r2SCAN gives Cu₂NiRh (Pmm2) a total magnetic moment per atom of 0.4 Bohr magnetons per atom. PET-OMat-S+D3(BJ) (machine-learned potential) gives AlIn₃S₆ (Cm) a mean atomic volume of 22 A^3/atom. AM05 predicts that MoW₂Ta₂N₅ (P3m1) has a calculated electronic band gap of 0.0 eV. LAK gives InAlZr₂ (Pmmm) a mean atomic volume of 22 A^3/atom. HSE06 gives In2Te5 (I4/m) (-3% biaxial strain in the (001) plane) (remark: without LO-TO splitting) a highest-frequency Γ mode without LO–TO splitting of 195 cm⁻¹. PET-OMat-S (machine-learned potential) gives SnSi₃O₈ (Immm) (remark: without LO-TO splitting) a highest-frequency Γ mode without LO–TO splitting of 883 cm⁻¹. r2SCAN gives WNb (Amm2) a dimensionless electron–phonon coupling λel-ph of 0.303 and an electronic mean free path at T = 300 K of 12.73 nm. PET-MAD-S 1.6 (machine-learned potential) predicts that TiHfCN (I4₁md) has a shear modulus (VRH average) of 168.1 GPa, an E_Hill of 405.1 GPa, a C11 of 526.6 GPa, a C12 of 85.92 GPa, a C13 of 81.73 GPa and a C33 of 507.6 GPa.